First-principles data

monoclinic Mo2Sb3 (C2/m, No. 12), (100) surface, thickness t = 17.8 Å
functional: DFT-LDA
work function: 5.05 eV

orthorhombic Sn2In3Au3 (Pmm2, No. 25), (110) surface, thickness t = 4.8 Å
functional: r2SCAN meta-GGA
work function: 4.52 eV

orthorhombic Ag3AuMg (Cmcm, No. 63), (001) surface, thickness t = 8.1 Å
functional: MS-PBEl
work function: 4.06 eV

tetragonal In2AuPd2 (P4/mbm, No. 127), (100) surface, thickness t = 3.7 Å
functional: WC
work function: 4.36 eV

tetragonal Sn2Ni4Sr (I4/mcm, No. 140), (101) surface, thickness t = 13.7 Å
functional: SG4
work function: 3.54 eV

monoclinic BiTeSe4 (P2/m, No. 10), two-dimensional structure, 4-layer stack
functional: DFT-LDA
work function: 5.66 eV

tetragonal InIr2Ti (P4/mmm, No. 123), (110) surface, thickness t = 4.2 Å
functional: HSE06 hybrid DFT
work function: 4.57 eV

trigonal Zn2Au2LaMg (P-3m1, No. 164), (10-10) surface, thickness t = 11.6 Å
functional: r2SCAN meta-GGA
work function: 4.23 eV

hexagonal InTi4GeC2 (P-6m2, No. 187), (11-20) surface, thickness t = 7.7 Å
functional: r2SCAN meta-GGA
work function: 3.43 eV

La3RhNi2Sn3 (P-62m), (10-10) surface, 19.2 Å film
functional: r2SCAN meta-GGA
work function: 2.63 eV

monoclinic Bi6Y5La (C2/m, No. 12), (010) surface, thickness t = 20.0 Å
functional: optB88-vdW
work function: 4.06 eV

monoclinic AlCo3Si5 (C2/c, No. 15), (100) surface, thickness t = 11.4 Å
functional: r2SCAN+rVV10
work function: 5.01 eV

cubic UB12 (Fm-3m, No. 225), (001) surface, thickness t = 3.7 Å
functional: MS-PBEl
work function: 4.92 eV
lab value: UB12 (Fm-3m): work function 2.89 eV (extrapolated to 0 K from linear high-temperature dependence)

monoclinic InAu5 (P2/m, No. 10), (110) surface, thickness t = 11.4 Å
functional: r2SCAN meta-GGA
remark: doubtful: the cells may differ in a second way, such as a distortion that only some of them made, so their differences needn't come from the stated change
work function: 4.70 eV

tetragonal NbTi2CN2 (I4mm, No. 107), (110) surface, thickness t = 8.6 Å
functional: HSE06 hybrid DFT
work function: 2.96 eV

hexagonal Ta3S4 (P63/m, No. 176), (0001) surface, thickness t = 8.3 Å
functional: N12
work function: 3.96 eV